With r2SCAN, against HSE06's band edges, we obtain for Si at the P position in black ZnP<sub>2</sub> a defect's deepest level, from the nearer band edge of 0.52 eV, a defect's acceptor level, above the valence-band top of 0.93 eV, a defect's classical barrier to capture of 1.19 eV and a peak energy of the acceptor's emission of 0.79 eV. With r2SCAN meta-GGA, we obtain for Ca<sub>2</sub>MoO<sub>5</sub> (C2) a shear modulus of 31 GPa and a Young's modulus of 82 GPa. With r2SCAN meta-GGA, we obtain for TiIrP (F-43m) (elements: metals) (remark: another defect is cheaper) an energy of the cheapest swap of two unlike atoms of 7.46 eV. Calculations on Ca3AuN (Pm-3m, #221) with r2SCAN meta-GGA yield a net moment of 0.00 μB/atom. Calculations on the (001) surface of MnFe<sub>4</sub>Ga (P-1) with r2SCAN meta-GGA yield a surface energy of 1.97 J/m2. With HSE06 hybrid DFT, we obtain for Rb<sub>3</sub>CaIO<sub>6</sub> (R-3c) a calculated least direct gap of 4.06 eV. Calculations on SrGa<sub>12</sub>O<sub>19</sub> (P6<sub>3</sub>mc) with HSE06 hybrid DFT yield a complexity factor of the electrons in HSE06 of 1, an electron mass in HSE06, in the lightest direction of 0.28 mₑ, an electron mass in HSE06, in the heaviest direction of 0.31 mₑ, a least vertical distance from the electrons' band to the next, near its edge, in HSE06 of 0.27 eV, an assured complexity factor of the electrons in HSE06 of 1 and an assured density-of-states mass of the electrons in HSE06 of 0.29 mₑ. With r2SCAN meta-GGA, we obtain for Ta<sub>2</sub>NiCuAl<sub>2</sub> (C2/m) (remark: the magnetic order is undecided) a net moment of 0.07 μB/atom. Calculations on interstitial H in orthorhombic Ba2SiO4 (Pnma) with the study of a defect in DD-RSH-CAM (with r2SCAN's lattice and size correction) yield a defect's donor level by DD-RSH-CAM, below the conduction-band bottom of 2.61 eV, a defect's acceptor level by DD-RSH-CAM, above the valence-band top of 5.55 eV, a defect's deepest level by DD-RSH-CAM, from the nearer band edge of 2.61 eV and a formation energy of interstitial H⁺ at the valence-band top, from H2 gas, by DD-RSH-CAM of -3.53 eV. Calculations on Ba<sub>2</sub>Mg<sub>2</sub>Zn<sub>2</sub>B<sub>3</sub>As<sub>4</sub>N<sub>3</sub> (P-1) with HSE06 hybrid DFT yield a calculated band gap of 1.42 eV. With r2SCAN+rVV10, we obtain for Nb<sub>2</sub>WMo<sub>2</sub>O<sub>14</sub> (C2/m) a net moment of 0.00 μB/atom. Calculations on Ca<sub>12</sub>Si<sub>3</sub>O<sub>16</sub>(OH)<sub>4</sub> (P4/n) with DFT (PBEsol) yield a net moment of 0.00 μB/atom. With r2SCAN meta-GGA, we obtain for trirutile FeTa<sub>2</sub>O<sub>6</sub> a largest atomic moment of 3.46 μB, a magnetisation of 0.00 T and a lead of parallel spins over the best other order of -3 meV per magnetic atom. Measurements on it find an ordered moment of 4.08 μB (for Fe). Calculations on the (10-14) surface of ordered Ta<sub>0.5</sub>Nb<sub>0.5</sub>C (R-3m) with r2SCAN+rVV10 yield a surface energy of 1.96 J/m2. With r2SCAN meta-GGA, we obtain for the (10-1) surface of Al<sub>2</sub>O<sub>3</sub> (C2/c) a surface energy of 1.65 J/m2. Experiment gives Al2O3 (phase not stated) a mean surface energy of 0.905 J/m² (polycrystal). With r2SCAN+U, we obtain for Ca<sub>10</sub>NiCr<sub>9</sub>O<sub>40</sub> (I-4m2) a density of 3.18 g/cm³ and an energy above competing phases of 58 meV/atom. Calculations on TiSn2O4 (P42/mbc) with r2SCAN meta-GGA yield a volume of 15.4 Å³/atom. Calculations on GaIr2O6 (P42/mnm) with r2SCAN meta-GGA yield a volume of 10.4 Å³/atom. Calculations on the (11-22) surface of nickeline (NiAs) (P63/mmc) (no spin) with r2SCAN meta-GGA (remark: perhaps lowered by a distortion) yield a surface energy of 0.94 J/m2. With HSE06+D3, we obtain for CuIn4SbF20 (P-1) (remark: the magnetic order is undecided) a largest atomic moment of 1.33 μB and a lead of parallel spins over the best other order of 0.0 meV per magnetic atom. With r2SCAN meta-GGA, we obtain for Ga6Al10B (R3m) a net moment of 0.00 μB/atom. With r2SCAN+rVV10, we obtain for BaSrTaWO3N3 (Cc) an energy of formation of -2.12 eV/atom. Calculations on Bi<sub>2</sub>S<sub>3</sub> (P6<sub>3</sub>mc) with r2SCAN+rVV10 yield an exfoliation energy of 17.0 meV/Å². Calculations on Y<sub>2</sub>W<sub>3</sub>O<sub>12</sub> (P2<sub>1</sub>3) with r2SCAN meta-GGA yield a shear modulus of 17 GPa and a Young's modulus of 44 GPa. Calculations on Cs<sub>2</sub>C<sub>2</sub>O<sub>4</sub> (P2<sub>1</sub>/c) with r2SCAN+rVV10 yield a density of 3.94 g/cm³, an energy above competing phases of 23 meV/atom and a cohesive energy of 5.26 eV/atom. Calculations on InAlF4 (Pnma) with r2SCAN meta-GGA yield a density of 4.44 g/cm³, an energy above competing phases of 15 meV/atom and a cohesive energy of 4.76 eV/atom. Calculations on KBiO3 (Pnma) with BEEF-vdW, with faces that a learned potential relaxed and DFT didn't yield a formation energy of a 5 nm particle, from slabs that a learned potential relaxed and DFT didn't of -1.041 eV per atom. With r2SCAN meta-GGA, we obtain for ordered CdTe<sub>0.25</sub>Se<sub>0.75</sub> (I-42m) an energy of formation of -0.71 eV/atom. Calculations on Zn at the Ga position in MgGa<sub>2</sub>SiN<sub>4</sub> (I-42m) with the study of a defect (r2SCAN, against HSE06's band edges) yield a dopant's formation energy in mid-gap of 1.28 eV. With r2SCAN meta-GGA, we obtain for Cs<sub>2</sub>Hf<sub>7</sub>O<sub>15</sub> (C2/m) a shear modulus of 24 GPa and a Young's modulus of 60 GPa. Calculations on Ni<sub>4</sub>Rh (I4/m) with r2SCAN meta-GGA yield a largest atomic moment of 0.88 μB, a magnetisation of 0.82 T, a size of the spin polarisation at Fermi level of 74 % and a lead of parallel spins over the best other order of 88 meV per magnetic atom. With r2SCAN+rVV10, we obtain for CaMg<sub>2</sub>Se<sub>3</sub> (P-3m1) a bulk modulus of 63 GPa.